chalcopyrite copper gallium diselenide(102)
functional: r²SCAN+rVV10
surface energy γ: 0.62 J/m^2

cubic Mn2NiZn(100) (Fm-3m)
functional: r²SCAN
surface energy γ: 1.74 J/m^2

cadmium chromium sulfide thiospinel(100)
functional: r²SCAN
surface energy γ: 0.85 J/m^2

tetragonal Fe2GaZn(100) (P4/mmm)
functional: r²SCAN
surface energy γ: 1.75 J/m^2

cubic CaCu6O8(211) (Fm-3m)
functional: r²SCAN
surface energy γ: 0.87 J/m^2

Mn3Co (P4/mmm), (110) surface
functional: r²SCAN
surface energy γ: 1.89 J/m^2

hexagonal FeInO3(11-20)
functional: r²SCAN+U
surface energy γ: 1.39 J/m^2

monoclinic vanadium(V) oxide (V2O5) (P2_1/m), (001) slab
functional: r²SCAN+rVV10
surface energy γ: 0.14 J/m^2

CdIn2SnBi4 (I-42m), (102) surface
functional: r²SCAN+rVV10
surface energy γ: 0.45 J/m^2

orthorhombic ordered Sr0.375Ca0.625MnO3(100) (Pmc2_1)
functional: r²SCAN
remark: may be polar
surface energy γ: 1.30 J/m^2

tetragonal BeMn2(001) (I4/mcm)
functional: r²SCAN
surface energy γ: 2.35 J/m^2

trigonal BiGeTe3(0001) (P-31m)
functional: r²SCAN+rVV10
surface energy γ: 0.14 J/m^2

takedaite (calcium orthoborate), (10-14) slab
functional: r²SCAN
surface energy γ: 0.83 J/m^2

orthorhombic MgO6Os2(100) (Pnn2)
functional: r²SCAN
surface energy γ: 1.14 J/m^2

monoclinic Al6Ba3La6O35Re4Sr6(20-1) (C2/m)
functional: r²SCAN
remark: may be polar
surface energy γ: 1.68 J/m^2

orthorhombic OsW(011) (Pmma)
functional: r²SCAN
surface energy γ: 2.93 J/m^2

ScSbS3 (P21/m), (001) surface
functional: r²SCAN+rVV10
surface energy γ: 0.14 J/m^2

tetragonal Ag8F32K5Sc(211) (P422)
functional: r²SCAN
remark: perhaps lowered by a distortion
surface energy γ: 0.31 J/m^2

Re3Se4F (C2/m), (111) surface
functional: r²SCAN+rVV10
remark: may be polar
surface energy γ: 0.46 J/m^2

Ti3Mn2Si3 (P63/mcm), (11-22) surface
functional: r²SCAN
surface energy γ: 2.05 J/m^2

ScTiFeCo3GaAl (R3m), (11-20) surface
functional: r²SCAN
surface energy γ: 2.04 J/m^2

trigonal Ge4Sb2Sn3Te10Zn11(10-10) (P3m1)
functional: r²SCAN+rVV10
surface energy γ: 0.75 J/m^2

tetragonal lithium aluminum oxide (LiAlO2) (I-42d), (111) slab
functional: r²SCAN+rVV10
surface energy γ: 1.83 J/m^2

ZrO2 (C2/c), (110) surface
functional: r²SCAN
surface energy γ: 0.66 J/m^2
lab value: ZrO2 (amorphous): mean surface energy = 0.7 J/m² (surface enthalpy, derived from calorimetric data)